First-principles data

* (0001)-oriented β-Si₃N₄ with 6.0 NH₂ and 6.0 NH surface species per nm², band of the antisymmetric N-H stretch of hydrogen-bonded NH2 bonded to Si (one mode per cell) at the reacting site after the step N-H* + RuCp2 → N-Ru(C5H5)* + CpH, 1.5 nm² cell: r2SCAN+rVV10 (remark: the product may have lower forms) avg. bond length (stretching bonds) 1.012 Å, Cartesian force constant of the bonded pair projected onto the bond axis 41.3 eV/Å², H-bond length, H to C or N 2.19 Å
* amorphous SiO₂ surface model (OH coverage = 4.1 nm⁻²), band of the O-H stretch of weakly hydrogen-bonded OH bonded to Hf and Si (one mode per cell) at the reacting site after the step (O)2HfCl2* + H2O → (O)2HfCl(OH)* + HCl (earlier: HfCl4 binds at O-H and loses Cl as HCl, then the grafted group loses Cl as HCl to another O-H), 1.5 nm² cell: r2SCAN+rVV10 (remark: one small patch, and a learned potential made the glass; the product may have lower forms) avg. bond length (stretching bonds) 0.971 Å, Cartesian force constant of the bonded pair projected onto the bond axis 45.1 eV/Å², H···Cl hydrogen-bond length 2.37 Å
* zinc-blende ZnS(110), with one H2S for each top Zn, a third of them split into SH and H, band of the S-H stretch of hydrogen-bonded SH2 bonded to Zn (the lower in wavenumber of 2 such; one mode per cell) at the reacting site before the step S-H* + HfCl4 → S-HfCl3* + HCl, 1.2 nm² cell: rev-vdW-DF2 avg. bond length (stretching bonds) 1.404 Å
* amorphous InGaZnO4 with 6.9 OH per nm², band of the Ga-O stretch of O bonded to Ga and W (one mode per cell) at the reacting site before the step O-H* + O-WF5* → (O)2WF4* + HF (earlier: WF6 binds at O-H and loses F as HF), 1.2 nm² cell: r2SCAN+rVV10 (remark: one small patch, and a learned potential made the glass) avg. bond length (stretching bonds) 1.900 Å, Cartesian force constant of the bonded pair projected onto the bond axis 7.2 eV/Å²
* uncovered AlN(101̄0), band of the antisymmetric C-H stretch of CH3 bonded to N (mixed with the C-H stretch of CH3 bonded to N; the 3rd highest in wavenumber of 3 such; 2 modes per cell) at the reacting site after the step Hf(NMe2)4 → Hf(NMe2)3* + NMe2*, 0.9 nm² cell: rev-vdW-DF2 (remark: the product may have lower forms) avg. bond length (stretching bonds) 1.112 Å
* TiN(111) terminated by a full monolayer of NH on the next-layer N sites, band of the antisymmetric Ti-N stretch of NH bonded to three Ti (mixed with the antisymmetric Ti-N stretch of N bonded to Mo and three Ti; 13 modes per cell) at the reacting site after the step N-H* + MoO2Cl2 → N-MoO2Cl* + HCl, 0.9 nm² cell: rev-vdW-DF2 (remark: an idealized termination; the product may have lower forms) avg. bond length (stretching bonds) 2.029 Å
* ZrO₂(1̄11) (monoclinic, clean surface), band of the Hf-O stretch of O bonded to Hf and two Zr (mixed with the skeletal bend at Zr bonded to seven O; one mode per cell) at the reacting site after the step HfCl4 → HfCl3* + Cl*, 1.3 nm² cell: rev-vdW-DF2 (remark: the product may have lower forms) avg. bond length (stretching bonds) 1.980 Å
* otherwise H-covered Si(001)-2×1, band of the Ge-Si stretch of SiH3 bonded to Ge (one mode per cell) at the reacting site after the step SiH3Cl(g) → SiH3* + Cl* (at neighbouring atoms of two dimers in one row (bare Ge and bare Ge)), 2.4 nm² cell: GGA-PBEsol (remark: the product may have lower forms) avg. bond length (stretching bonds) 2.379 Å
* bare (111)-oriented Ir, band of the symmetric C-H stretch of CH2 bonded to C and Ir (one mode per cell) at the reacting site after the step ZnEt* → Zn* + Et* (earlier: ZnEt2 dissociates at its bond to Et), 1.0 nm² cell: r2SCAN+rVV10 (remark: the product may have lower forms) avg. bond length (stretching bonds) 1.095 Å
* hydrogen-terminated germanium (111) with one hydrogen atom on every surface atom, band of the Ge-H stretch of GeH bonded to three Ge (the higher in wavenumber of 2 such; 2 modes per cell) at the reacting site after the step Ge-H* + SiMe3(NMe2) → Ge-SiMe3* + HNMe2, 1.2 nm² cell: rev-vdW-DF2 (remark: the product may have lower forms) avg. bond length (stretching bonds) 1.557 Å
* pristine α-Al₂O₃(0001), band of the Al-O stretch of O bonded to two Al and Hf (one mode per cell) at the reacting site after the step HfCl4 → HfCl3* + Cl*, 1.4 nm² cell: GGA-PBEsol (remark: other bonds also changed, which the equation doesn't show; the product may have lower forms) avg. bond length (stretching bonds) 1.788 Å
* bare (0001)-oriented Ru, band of the Ru-O stretch of O bonded to C and Ru (2 modes per cell) at the reacting site after the step W(CO)6 → W(CO)5* + CO*, 1.0 nm² cell: rev-vdW-DF2 (remark: the product may have lower forms) avg. bond length (stretching bonds) 2.202 Å
* Si₀.₅Ge₀.₅(100)-(2×1) with the single dangling bond of every dimer atom passivated by H, band of the antisymmetric C-H stretch of CH3 bonded to C (6 modes per cell) at the reacting site after the step Si-H* + Hf(NEtMe)4 → Si-Hf(NEtMe)3* + HNEtMe, 1.2 nm² cell: rev-vdW-DF2 (remark: one random arrangement of the alloy; the product may have lower forms) avg. bond length (stretching bonds) 1.102 Å
* bare (110)-oriented W, band of the C-H stretch of CH bonded to two C and W (mixed with the C-H stretch of CH bonded to two C and two W; the 3rd highest in wavenumber of 3 such; one mode per cell) at the reacting site after the step aniline → NHPh* + H* (aniline dissociates at a bond to H), 1.1 nm² cell: rev-vdW-DF2 (remark: the product may have lower forms) avg. bond length (stretching bonds) 1.102 Å
* hexagonal-phase La₂O₃(0001), bare, band of the antisymmetric C-H stretch of CH3 bonded to N (the higher in wavenumber of 2 such; one mode per cell) at the reacting site after the step SiMe3(NMe2) → SiMe3* + NMe2*, 1.2 nm² cell: rev-vdW-DF2 (remark: the product may have lower forms) avg. bond length (stretching bonds) 1.106 Å
* θ-TaN(0001), with a full layer of NH in the places of the next N, band of the symmetric Ta-N stretch of NH bonded to three Ta (mixed with the skeletal bend at NH bonded to three Ta; 11 modes per cell), 0.9 nm² cell: r2SCAN+rVV10 (remark: an idealized termination) avg. bond length (stretching bonds) 2.094 Å, Cartesian force constant of the bonded pair projected onto the bond axis 8.3 eV/Å²
* bare Rh(111), band of the C-O stretch of CO bonded to Ni (one mode per cell) at the reacting site after the step Ni(CO)4 → Ni(CO)3* + CO*, 1.0 nm² cell: GGA-PBEsol (remark: the product may have lower forms) avg. bond length (stretching bonds) 1.146 Å